Calculated properties

BH3_ads on rhodium (100)
functional: detailed balance with unit sticking on rev-vdW-DF2
remark: this method missed its lab check on binding energies
log10 of the rate constant for desorption in s⁻¹ at 200 °C: -15.1
log10 of the rate constant for desorption in s⁻¹ at 300 °C: -9.7
log10 of the rate constant for desorption in s⁻¹ at 400 °C: -5.9

Al(CH3CH(CH2)CH3)Cl2 adsorbed on Al-terminated D023-ZrAl3(110)
functional: detailed balance with unit sticking on RPBE//rev-vdW-DF2
remark: the same calculation in rev-vdW-DF2 missed its lab check on binding energies
log10 of the rate constant for desorption in s⁻¹ at 200 °C: 8.7
log10 of the rate constant for desorption in s⁻¹ at 300 °C: 10.3
log10 of the rate constant for desorption in s⁻¹ at 400 °C: 11.4

adsorbed CH3C(CH2)CH3 on θ-CuAl2(101) with mixed Al/Cu termination
functional: detailed balance with unit sticking on optB88-vdW//rev-vdW-DF2
remark: the same calculation in rev-vdW-DF2 missed its lab check on binding energies
log10 of the rate constant for desorption in s⁻¹ at 200 °C: 10.7
log10 of the rate constant for desorption in s⁻¹ at 300 °C: 11.5
log10 of the rate constant for desorption in s⁻¹ at 400 °C: 12.0

HN(CH3)2 on (010)-oriented ScSi with a mixed Sc/Si terminating layer (crystal axes chosen so that c < a < b)
functional: detailed balance with unit sticking on RPBE//rev-vdW-DF2
remark: the same calculation in rev-vdW-DF2 missed its lab check on binding energies
log10 of the rate constant for desorption in s⁻¹ at 200 °C: 11.6
log10 of the rate constant for desorption in s⁻¹ at 300 °C: 12.4
log10 of the rate constant for desorption in s⁻¹ at 400 °C: 12.9